Crystal; Space group; System; Functional; Remark; Result
F⁻-induced Si–O bond scission in the SiO2 model cluster SiF3-OSi(OH)3 in water; -; 6 further explicit waters, etchant at 1 mol/L, associative path; ωB97M-V/C-PCM//B3LYP-D4; this method missed its lab check; "overall free-energy barrier ΔG‡ (25 °C, largest climb from the reactants or any earlier minimum) 29.1 kJ mol⁻¹; log₁₀(k_TST/s⁻¹) per bond (25 °C, [etchant] = 1 M) 7.7"
hafnon (HfSiO4); -; Fe_i; HSE; "a lower state may be missing; less sure for a partly filled d or f shell; the host's gap may be too narrow; this method missed its lab check"; "(+2/+3) charge transition level above the VBM 1.51 eV; (+2/+3) charge transition level below the CBM 5.74 eV; (+1/+2) charge transition level above the VBM 3.83 eV; (+1/+2) charge transition level below the CBM 3.41 eV; (0/+1) charge transition level above the VBM 5.59 eV; (0/+1) charge transition level below the CBM 1.65 eV"
reaction AlH(N(CH3)2)2* → Al(N(CH3)2)2* + H* on Al-terminated Ni2Al3(10-11); -; -; harmonic transition-state theory on RPBE//rev-vdW-DF2; -; "log10 of the forward rate constant in s⁻¹ at 200 °C 3.0; log10 of the forward rate constant in s⁻¹ at 300 °C 4.8; log10 of the forward rate constant in s⁻¹ at 400 °C 6.1; log10 kb (s⁻¹ per site, unit coverages) at 300 °C 7.1; common logarithm of the reaction probability per molecule striking the surface from the gas at 300 °C -0.1"
rhombohedral Sb2Te3; R-3m; Ag_Sb, in the growth that favours it most, with chemical potentials relative to the elements of -0.12 eV for Ag and -0.33 eV for Sb; r2SCAN+rVV10 with HSE06 band edges; "an unsure finite-size correction; not checked against measurements"; "E_f(q = -2, EF = E_VBM) 0.15 eV; ΔHf (EF = E_VBM + Eg/2) -0.29 eV"
reaction Zr(CH3O)(MeCp)2(CH3)* → Zr(cyclo[C(CH3)CHCCHCH])(CH3O)(MeCp)(CH3)* + H* on Al-terminated D023-ZrAl3(110); -; -; rev-vdW-DF2; this method missed its lab check; "forward barrier Ea,fwd, referenced to the adsorbed reactant 0.90 eV; transition-state energy relative to the gas-phase reactant -0.40 eV"
vacuum-separated HfO2 (112) slab containing 8 cation planes and constructed from the tetragonal structure (space group P42/nmc); -; indexed on a 3.6 × 3.6 × 5.2 Å cell, with 1 HF taken up on each face per 36 Å² cell; r2SCAN+rVV10; "not checked against measurements; it may have no barrier to the lower form; only metastable"; E_rel with respect to the lowest minimum located for this film 59 meV per cation
zinc-blende SiGe; F-43m; nearest-neighbor Ga_Si–v_Si pair, an ordered alloy, charge 0, spin 1/2, about C1 symmetry; r2SCAN on HSE06 geometries; -; "N↑ − N↓ summed over all Ga atoms 0.00 electrons; N↑ − N↓ summed over all Ge atoms 0.66 electrons; N↑ − N↓ summed over all Si atoms 0.34 electrons"
c-Si; -; nearest-neighbor Au_Si–Bi_Si pair, charge -1, spin 1/2, about C1 symmetry, nucleus: Si with 3 Si at 2.32 to 2.36 Å and 1 Au at 2.38 Å, with the most spin; HSE; the isotropic part lacks core polarization; "smallest-magnitude principal value of the ²⁹Si hyperfine tensor -83.5 MHz; middle principal silicon-29 HFC value by magnitude -85.0 MHz; ²⁹Si A-tensor eigenvalue of greatest magnitude -158 MHz"
dissociation of adsorbed CH3CH(CH3)OH into adsorbed CH3C(CH3)OH and H on Mo(110) with 2.3 preadsorbed Cp ligands per nm²; -; 1.75 nm² cell; harmonic transition-state theory on optB88-vdW//rev-vdW-DF2; "the same calculation in rev-vdW-DF2 missed its lab check on clean surfaces' barriers; may be too fast, as any rise to the separated fragments isn't counted"; "log10 of the forward rate constant in s⁻¹ at 200 °C 3.6; log10 of the forward rate constant in s⁻¹ at 300 °C 5.2; log10 of the forward rate constant in s⁻¹ at 400 °C 6.3"
Pca2₁ Hf0.5Zr0.5O2 with 3.12% Sc on cation sites and 1.56% H on anion sites; -; stress-free, one quasi-random Zr16Hf15ScO63H cell, lowest unconstrained path found for polarization reversal in 32 formula units; r2SCAN+rVV10; not checked against measurements; energy barrier for polarization reversal 53.8 meV per formula unit
Ca/Nb co-substituted wurtzite GaN with cation-site fractions of 25% Ca and 12.5% Nb; -; stress-free, one quasi-random Ga30Ca12Nb6N48 cell; r2SCAN+rVV10; -; "mean Born effective charge of N, ⊥ c -2.80 e; average Born effective charge of N along the c axis -2.80 e"
AlRu; Pm-3m; potassium diffusing by the vacancy mechanism, on Ru's site, paired with a vacancy of Ru; optB86b-vdW on r2SCAN geometries; "not checked against measurements; may not be converged with the cell's size"; solute–vacancy binding energy (positive = attractive) 0.63 eV
hydroxylated (101) face of α-cristobalite (SiO2) bearing 4.9 Q³ silanols per nm²; -; etch step (*CH2)SiF(CH3)2 + HF(g) → *CH3 + SiF2(CH3)2(g) (HF breaking the last Si-C back bond), 1.63 nm² cell; transition-state theory on r2SCAN+rVV10; this method missed its lab check on barriers; "log10(r/s⁻¹) for barrier crossing per vacant site from the gas at 1 Torr and 25 °C -15.6; log10(r/s⁻¹) for barrier crossing per vacant site from the gas at 1 Torr and 250 °C -7.7; log10(r/s⁻¹) for barrier crossing per vacant site from the gas at 1 Torr and 600 °C -3.4; log10 of the elementary-step rate constant in s⁻¹ from the adsorbed state at T = 25 °C -11.3; log10 of the elementary-step rate constant in s⁻¹ from the adsorbed state at T = 250 °C -1.1; log10 of the elementary-step rate constant in s⁻¹ from the adsorbed state at T = 600 °C 4.3"
single quintuple layer of Al2S2Se in the α-In2Se3 type with S-Al-S-Al-Se atomic sheets from the bottom; -; the polar form is the one with its fourfold metal below, in a form with sixfold metals and the middle anion centred (AbCaB), on its own relaxed lattice; GGA-PBEsol; not checked against measurements; energy relative to the polar phase 136.71 meV per 5-atom cell
otherwise clean GaP(001)-2×4 with mixed dimers; -; "reaction AsH3(g) + Cl* → AsH2* + HCl(g) (exchange with a surface group; the molecule's H atom bonds to the surface group's Cl atom, and the rest of the molecule stays on the surface) at a surface Ga atom, a neighbouring P bears H, 2.36 nm² cell"; rev-vdW-DF2//r2SCAN+rVV10; "not checked against measurements; the barrier may be largely the molecule's release from another site"; "activation energy Ea measured from the adsorbed state 1.06 eV; energy of the transition state with respect to the infinitely separated reactants 0.43 eV; reverse barrier (from the adsorbed state) 1.16 eV; overall Ea (max. rise from any state to a later state, incl. desorption) 1.26 eV"
amorphous In-Ga-Zn-O (In:Ga:Zn = 2:3:1); -; "O atom (bonded to 2 In, 1 Ga and 1 Zn; 2.98 Å from the defect) at an O vacancy holding one H (charge -1; as H on metal; the missing O was bonded to 2 In, 1 Ga and 1 Zn; nearest metals In at 2.1 Å, Zn at 2.1 Å, Ga at 2.3 Å, In at 2.9 Å and Ga at 3.4 Å)"; LAK on r2SCAN geometries; "such values missed their lab check; a learned potential made the glass; it may ionize in a larger cell; metals trap two of the electrons, and in HSE06 such forms are almost never as stable as charge +1"; nuclear quadrupole coupling constant C_Q of ¹⁷O 4.90 MHz